First-principles data

We ran GGA-PBE on Al substituting for Ge (site 2 of 2) in Ge3SiO8 (C2) (1 in 6) and found that its net spin moment of the cell is 1 μB and its largest spin moment on one atom is 0.216 μB.
When a neutral gallium vacancy defect (Vac_Ga) in monoclinic Ga2Al2GeO8 (C2/m) (26-atom supercell) is calculated with r2SCAN meta-GGA, the net spin moment of the cell is 3 μB and the largest spin moment on one atom is 0.716 μB.
We ran GGA-PBE on a neutral iodine vacancy defect (Vac_I) (4-fold site) in tetragonal Li4SrSe2I2 (P4/mmm) (36-atom supercell) (remark: doubtful) and found that its net spin moment of the cell is 0.000 μB and its largest spin moment on one atom is 0.000 μB.
We ran GGA-PBE on silver replacing magnesium (Ag_Mg) (4-fold site) in orthorhombic Mg2PtO4 (Imma) (1 in every 8 substituted) (remark: doubtful: the moment doesn't fit the electron count, so bands are partly filled on this k-mesh) and found that its net spin moment of the cell is 0.871 μB and its largest spin moment on one atom is 0.227 μB.